Calculated properties

According to DFT (r2SCAN), an O atom (bonded to 2 In and 2 Zn; 3.54 Å from the defect) at interstitial H (charge -1; as H on metal; nearest metals Ga at 1.6 Å, In at 2.9 Å, Zn at 2.9 Å, In at 3.1 Å and Zn at 3.1 Å) in low-density amorphous InGaZnO<sub>4</sub> (4.75 g/cm³) (remark: not checked against measurements; a learned potential made the glass; the structure isn't a minimum in HSE06; usually not the lowest form at this charge; includes a lasting rearrangement of the glass; without the cell's charged background, about 0.2 eV higher per unit of positive charge; with the core hole its sign may differ) has an initial-state O 1s core-level shift (CLS) from the mean O binding energy in the defect-free film of -0.21 eV and an O 1s BE shift (initial state only, same atom, defective minus pristine) of -0.02 eV.

At the DFT (r2SCAN) level, an O atom (bonded to 1 Ga and 3 Zn; 2.91 Å from the defect) at an O vacancy holding one H (charge -1; as H on metal; the missing O was bonded to 1 Ga and 2 Zn; nearest metals Ga at 1.9 Å, Zn at 2.0 Å, Zn at 2.5 Å, Zn at 3.5 Å and Zn at 3.6 Å) in amorphous In-Ga-Zn oxide (In:Ga:Zn = 1:1:4) (remark: not checked against measurements; a learned potential made the glass; metals trap two of the electrons, and in HSE06 such forms are almost never as stable as charge +1; includes a lasting rearrangement of the glass; without the cell's charged background, about 0.2 eV higher per unit of positive charge; with the core hole its sign may differ) shows an initial-state O 1s core-level shift (CLS) from the mean O binding energy in the defect-free film of 0.29 eV and an O 1s BE shift (initial state only, same atom, defective minus pristine) of 0.06 eV.

According to DFT (r2SCAN), an O atom (bonded to 2 In and 2 Ga; 3.94 Å from the defect) at interstitial H (charge -1; as H on metal; nearest metals Ga at 1.6 Å, Ga at 2.4 Å, In at 2.4 Å, Zn at 2.5 Å and Zn at 3.2 Å) in amorphous phase of In-Ga-Zn-O with 1:1:2 cation stoichiometry (remark: not checked against measurements; a learned potential made the glass; usually not the lowest form at this charge; without the cell's charged background, about 0.2 eV higher per unit of positive charge; with the core hole its sign may differ) has an initial-state O 1s core-level shift (CLS) from the mean O binding energy in the defect-free film of 0.44 eV and an O 1s BE shift (initial state only, same atom, defective minus pristine) of -0.09 eV.

According to DFT (r2SCAN), an O atom (bonded to 3 In and 1 Zn; 3.31 Å from the defect) at an O vacancy (charge 0; the missing O was bonded to 3 In and 1 Zn; nearest metals In at 1.7 Å, Zn at 1.8 Å, In at 2.2 Å, In at 3.0 Å and In at 3.3 Å) in amorphous oxide of In and Zn in the atomic ratio 2:1 (remark: not checked against measurements; a learned potential made the glass; it may ionize in a larger cell; with the core hole its sign may differ) has an initial-state O 1s core-level shift (CLS) from the mean O binding energy in the defect-free film of -0.06 eV and an O 1s BE shift (initial state only, same atom, defective minus pristine) of -0.06 eV.

According to DFT (r2SCAN), an O atom (of a hydroxyl; neighbours Ga at 1.97 Å (which has 5 O), Zn at 2.04 Å (5 O); H at 0.974 Å; 0.97 Å from the defect) at interstitial H (charge -1; as a hydroxyl; nearest metals Ga at 2.4 Å, Zn at 2.4 Å, Ga at 2.7 Å, Ga at 2.8 Å and Ga at 2.8 Å) in amorphous oxide of Ga and Zn in the atomic ratio 1:1 (remark: not checked against measurements; a learned potential made the glass; metals trap two of the electrons, and in HSE06 such forms are almost never as stable as charge +1; includes a lasting rearrangement of the glass; without the cell's charged background, about 0.2 eV higher per unit of positive charge; with the core hole its sign may differ) has an initial-state O 1s core-level shift (CLS) from the mean O binding energy in the defect-free film of 0.11 eV and an O 1s BE shift (initial state only, same atom, defective minus pristine) of 0.36 eV.

At the DFT (r2SCAN) level, an O atom (bonded to 3 In and 1 Ga; 2.69 Å from the defect) at an O vacancy (charge +2; the missing O was bonded to 2 In, 1 Ga and 1 Zn; nearest metals Ga at 2.1 Å, Zn at 2.4 Å, In at 2.4 Å, In at 2.6 Å and Ga at 3.2 Å) in amorphous phase of In-Ga-Zn-O with 2:1:2 cation stoichiometry (remark: not checked against measurements; a learned potential made the glass; without the cell's charged background, about 0.2 eV higher per unit of positive charge; with the core hole its sign may differ) shows an initial-state O 1s core-level shift (CLS) from the mean O binding energy in the defect-free film of 0.69 eV and an O 1s BE shift (initial state only, same atom, defective minus pristine) of 0.59 eV.

According to DFT (r2SCAN), an O atom (bonded to 3 In and 1 Zn; 3.61 Å from the defect) at interstitial H (charge -1; as a hydroxyl; nearest metals In at 2.6 Å, In at 2.7 Å, In at 2.9 Å, In at 2.9 Å and Ga at 3.2 Å) in amorphous phase of In-Ga-Zn-O with 3:2:1 cation stoichiometry (remark: not checked against measurements; a learned potential made the glass; it may ionize in a larger cell; metals trap two of the electrons, and in HSE06 such forms are almost never as stable as charge +1; without the cell's charged background, about 0.2 eV higher per unit of positive charge; with the core hole its sign may differ) has an initial-state O 1s core-level shift (CLS) from the mean O binding energy in the defect-free film of -0.09 eV and an O 1s BE shift (initial state only, same atom, defective minus pristine) of -0.01 eV.

At the DFT (r2SCAN) level, an O atom (bonded to 3 In and 1 Zn; 3.40 Å from the defect) at an O vacancy holding two H (charge +2; as one H on metal and a hydroxyl; the missing O was bonded to 4 In; nearest metals In at 1.9 Å, In at 2.2 Å, In at 2.3 Å, In at 2.3 Å and Zn at 3.5 Å) in amorphous oxide of In and Zn in the atomic ratio 1:1 (remark: not checked against measurements; a learned potential made the glass; without the cell's charged background, about 0.2 eV higher per unit of positive charge; with the core hole its sign may differ) shows an initial-state O 1s core-level shift (CLS) from the mean O binding energy in the defect-free film of -0.15 eV and an O 1s BE shift (initial state only, same atom, defective minus pristine) of 0.06 eV.

At the DFT (r2SCAN) level, an O atom (bonded to 3 In and 1 Ga; 2.73 Å from the defect) at an O vacancy (charge 0; the missing O was bonded to 3 In and 1 Ga; nearest metals Ga at 1.5 Å, In at 1.8 Å, In at 2.3 Å, In at 2.8 Å and In at 3.8 Å) in amorphous phase of In-Ga-Zn-O with 4:1:1 cation stoichiometry (remark: not checked against measurements; a learned potential made the glass; with the core hole its sign may differ) shows an initial-state O 1s core-level shift (CLS) from the mean O binding energy in the defect-free film of 0.50 eV and an O 1s BE shift (initial state only, same atom, defective minus pristine) of -0.10 eV.

At the DFT (r2SCAN) level, an O atom (bonded to 2 In and 1 Ga; to 3 In and 1 Ga without the defect; 2.13 Å from the defect) at an O vacancy holding one H (charge +1; as H on metal; the missing O was bonded to 4 In; nearest metals In at 2.1 Å, In at 2.2 Å, In at 2.3 Å, In at 3.0 Å and Ga at 3.3 Å) in amorphous oxide of In and Ga in the atomic ratio 3:1 (remark: not checked against measurements; a learned potential made the glass; without the cell's charged background, about 0.2 eV higher per unit of positive charge; with the core hole its sign may differ) shows an initial-state O 1s core-level shift (CLS) from the mean O binding energy in the defect-free film of 0.22 eV and an O 1s BE shift (initial state only, same atom, defective minus pristine) of 0.18 eV.

At the DFT (r2SCAN) level, an O atom (bonded to 4 Zn; 3.30 Å from the defect) at interstitial H (charge -1; as a hydroxyl; nearest metals Zn at 2.4 Å, Zn at 2.4 Å, Zn at 2.6 Å, Zn at 2.8 Å and Zn at 2.9 Å) in amorphous oxide of In and Zn in the atomic ratio 1:5 (remark: not checked against measurements; a learned potential made the glass; it may ionize in a larger cell; metals trap two of the electrons, and in HSE06 such forms are almost never as stable as charge +1; includes a lasting rearrangement of the glass; without the cell's charged background, about 0.2 eV higher per unit of positive charge; with the core hole its sign may differ) shows an initial-state O 1s core-level shift (CLS) from the mean O binding energy in the defect-free film of 0.39 eV and an O 1s BE shift (initial state only, same atom, defective minus pristine) of 0.25 eV.

According to DFT (r2SCAN), an O atom (bonded to 1 Ga and 3 Zn; 3.85 Å from the defect) at an O vacancy (charge 0; the missing O was bonded to 1 Ga and 2 Zn; nearest metals Ga at 1.6 Å, Zn at 1.7 Å, Zn at 2.4 Å, Zn at 2.8 Å and Zn at 2.8 Å) in amorphous oxide of Ga and Zn in the atomic ratio 1:5 (remark: not checked against measurements; a learned potential made the glass; with the core hole its sign may differ) has an initial-state O 1s core-level shift (CLS) from the mean O binding energy in the defect-free film of 0.40 eV and an O 1s BE shift (initial state only, same atom, defective minus pristine) of 0.01 eV.

At the DFT (r2SCAN) level, an O atom (bonded to 1 In, 1 Ga and 2 Zn; 3.38 Å from the defect) at interstitial H (charge -1; as a hydroxyl; nearest metals In at 2.4 Å, In at 2.5 Å, Ga at 2.6 Å, Zn at 2.7 Å and Zn at 2.8 Å) in amorphous phase of In-Ga-Zn-O with 3:1:2 cation stoichiometry (remark: not checked against measurements; a learned potential made the glass; metals trap two of the electrons, and in HSE06 such forms are almost never as stable as charge +1; without the cell's charged background, about 0.2 eV higher per unit of positive charge; with the core hole its sign may differ) shows an initial-state O 1s core-level shift (CLS) from the mean O binding energy in the defect-free film of 0.31 eV and an O 1s BE shift (initial state only, same atom, defective minus pristine) of -0.12 eV.

According to DFT (r2SCAN), an O atom (bonded to 3 Ga; 3.58 Å from the defect) at an O vacancy holding two H (charge 0; as two H on metals; the missing O was bonded to 3 Ga; nearest metals Ga at 1.8 Å, Ga at 2.0 Å, Ga at 2.4 Å, Ga at 2.8 Å and Zn at 3.2 Å) in amorphous phase of In-Ga-Zn-O with 1:4:1 cation stoichiometry (remark: not checked against measurements; a learned potential made the glass; with the core hole its sign may differ) has an initial-state O 1s core-level shift (CLS) from the mean O binding energy in the defect-free film of 0.16 eV and an O 1s BE shift (initial state only, same atom, defective minus pristine) of 0.05 eV.

At the DFT (r2SCAN) level, an O atom (bonded to 3 In; 3.46 Å from the defect) at interstitial H (charge +1; as a hydroxyl; nearest metals In at 2.5 Å, In at 2.6 Å, In at 2.7 Å, In at 2.9 Å and In at 3.0 Å) in amorphous oxide of In and Zn in the atomic ratio 5:1 (remark: not checked against measurements; a learned potential made the glass; without the cell's charged background, about 0.2 eV higher per unit of positive charge; with the core hole its sign may differ) shows an initial-state O 1s core-level shift (CLS) from the mean O binding energy in the defect-free film of -0.06 eV and an O 1s BE shift (initial state only, same atom, defective minus pristine) of 0.02 eV.

According to DFT (r2SCAN), an O atom (bonded to 4 In; 2.66 Å from the defect) at interstitial H (charge -1; as H on metal; nearest metals In at 1.8 Å, In at 2.2 Å, Ga at 2.6 Å, In at 2.8 Å and In at 3.4 Å) in amorphous phase of In-Ga-Zn-O with 3:1:1 cation stoichiometry (remark: not checked against measurements; a learned potential made the glass; usually not the lowest form at this charge; includes a lasting rearrangement of the glass; without the cell's charged background, about 0.2 eV higher per unit of positive charge; with the core hole its sign may differ) has an initial-state O 1s core-level shift (CLS) from the mean O binding energy in the defect-free film of 0.20 eV and an O 1s BE shift (initial state only, same atom, defective minus pristine) of 0.01 eV.